HgBr (I4/mmm), +0.8% uniaxial strain along [100] by r²SCAN+D3(BJ) → electron band mass 0.35 m_e
InBAs₂ (R3m, no. 160) by r²SCAN → electronic DOS in a window of about ±0.2 eV centered on the Fermi energy 0.051 states/eV per atom
ZrMoN₂ (P6̄m2, no. 187), at 7.5 gigapascals by r²SCAN → mean atomic volume 10.7 A^3/atom
ScNbO4 (P-4m2) by revTPSS → mean atomic volume 10.7 A^3/atom